Calculated properties

We ran HSE on RhIr₂ [Immm] and found that its E_f is -0.03 eV atom⁻¹. We ran r²SCAN on KNaS [Pnma] and found that its E_f is -1.30 eV atom⁻¹. We ran rev-vdW-DF2 on Rb₂LiSbF₆ [Fm3̄m] and found that its E_f is -2.74 eV atom⁻¹. We ran r²SCAN on NiCd [Cmmm] (no spin) and found that its E_f is 0.07 eV atom⁻¹. When CrMnSi₄ [C222] is calculated with r²SCAN, the E_f is -0.18 eV atom⁻¹. When NaHg₃ [P6₃/mmc] is calculated with r²SCAN, the E_f is -0.22 eV atom⁻¹. We ran r2SCAN+U on Ni₁₁O₁₂ [P3̄m1] and found that its E_f is -1.15 eV atom⁻¹. We ran r²SCAN on Ni3Ge [I4/mmm] and found that its E_f is -0.20 eV atom⁻¹. When Ni3Ge (Pm-3m) is measured, the formation enthalpy is -117 kJ/mol.